Simulation summary

SnPb<sub>2</sub>Se<sub>2</sub>Te (100) (Immm), 4.3 Å thick
functional: r2SCAN meta-GGA
remark: doubtful: it includes the strain energy of another functional's geometry
γ<sub>surf</sub>: 0.17 J m⁻²

Ti-W compound TiW<sub>5</sub> (Cmmm), (010) facet, 6.7 Å thick
functional: DFT (PBE)
work function Φ: 4.91 eV

MgO (magnesia), (001) facet, 10.4 Å thick
functional: DFT (PBEsol)
E<sub>vac</sub> − E<sub>CBM</sub>: 1.27 eV
measured: MgO (Fm-3m): electron affinity 1.2 eV

B2 cesium iodide (110), 9.6 Å thick
functional: DFT (PBE)
ionization potential: 4.88 eV
measured: CsI (Pm-3m): ionisation energy 6.4 eV (photoemission threshold)

InGaB<sub>2</sub>N<sub>4</sub> (Pm)
functional: r2SCAN meta-GGA
electron effective mass: 0.36 mₑ

PbFCl (Pmmn), neutral Cl vacancy, under -2% of biaxial strain in the (100) plane, 24-atom cell, from the pure elements
functional: DFT-LDA
remark: doubtful: it includes the strain energy of another functional's geometry
ΔE<sub>f</sub>: 3.92 eV

In<sub>2</sub>Ga<sub>2</sub>SSe<sub>3</sub> (Cm)
functional: PBE+D3(BJ)
electron effective mass: 0.10 mₑ

Al<sub>4</sub>As<sub>3</sub>P (P-43m)
functional: DFT (PBE)
orientationally averaged effective hole mass (harmonic average): 0.254 mₑ
Voigt–Reuss–Hill shear modulus: 41.52 GPa
Hill-averaged Young's modulus: 104.2 GPa
highest zone-center phonon frequency of the computed cell: 384.8 cm-1
enthalpy of mixing ΔH<sub>mix</sub> from the F-43m end members AlP and AlAs: 5.929 meV/atom
Poisson's ratio from the Hill-averaged bulk and shear moduli: 0.255

hexagonal lanthanum oxysulfide
functional: PBE0@PBE
computed direct band gap: 5.506 eV

Ga<sub>2</sub>AlP<sub>2</sub>As (010) (Imm2), 7.8 Å thick
functional: RPBE
E<sub>vac</sub> − E<sub>CBM</sub>: 4.06 eV

Ga4AlP5 (Imm2), (100) surface, 5.8 Å film
functional: PBE+D4
remark: doubtful: it includes the strain energy of another functional's geometry
γ<sub>surf</sub>: 1.14 J m⁻²

Th-Fe-Pb compound ThFePb (P-62m)
functional: r2SCAN meta-GGA
volume per atom: 23.4 Å³ per atom